Formula & Case & Method & Remark & Initial-state O 1s binding-energy shift (relative to its element's mean in the defect-free film) [eV] & Initial-state O 1s binding-energy shift (relative to the same atom without the defect) [eV] \\
\hline
amorphous In-Ga-Zn oxide (In:Ga:Zn = 1:1:4) & O atom (bonded to 4 Zn; 3.24 Å from the defect) at an O vacancy (charge 0; the missing O was bonded to 1 Ga and 2 Zn; nearest metals Ga at 1.5 Å, Zn at 1.7 Å, Zn at 1.7 Å, Zn at 3.4 Å and Zn at 3.4 Å) & DFT-r2SCAN & not checked against measurements; a learned potential made the glass; with the core hole its sign may differ & -0.21 & 0.12 \\
amorphous InGaZnO4 (cooled at 270 K/ps) & O atom (bonded to 1 In and 2 Ga; 2.70 Å from the defect) at an O vacancy holding one H (charge -1; as H on metal; the missing O was bonded to 2 In and 1 Ga; nearest metals In at 1.8 Å, Ga at 2.1 Å, In at 2.4 Å, In at 3.5 Å and Ga at 3.5 Å) & DFT-r2SCAN & not checked against measurements; a learned potential made the glass; it may ionize in a larger cell; metals trap two of the electrons, and in HSE06 such forms are almost never as stable as charge +1; without the cell's charged background, about 0.2 eV higher per unit of positive charge; with the core hole its sign may differ & 0.68 & -0.15 \\
amorphous InGaZnO_x (In/Ga/Zn molar ratio 10/1/1) & O atom (bonded to 4 In; 3.90 Å from the defect) at interstitial H (charge +1; as a hydroxyl; nearest metals In at 2.5 Å, In at 2.6 Å, In at 2.8 Å, In at 2.9 Å and In at 2.9 Å) & DFT-r2SCAN & not checked against measurements; a learned potential made the glass; the structure isn't a minimum in HSE06; includes a lasting rearrangement of the glass; without the cell's charged background, about 0.2 eV higher per unit of positive charge; with the core hole its sign may differ & 0.02 & -0.03 \\
amorphous In-Ga-O with In:Ga = 1:5 & O atom (bonded to 3 Ga; 3.69 Å from the defect) at interstitial H (charge -1; as a hydroxyl; nearest metals Ga at 2.6 Å, Ga at 2.6 Å, In at 2.8 Å, Ga at 3.1 Å and Ga at 3.1 Å) & DFT-r2SCAN & not checked against measurements; a learned potential made the glass; metals trap two of the electrons, and in HSE06 such forms are almost never as stable as charge +1; without the cell's charged background, about 0.2 eV higher per unit of positive charge; with the core hole its sign may differ & 0.46 & 0.12 \\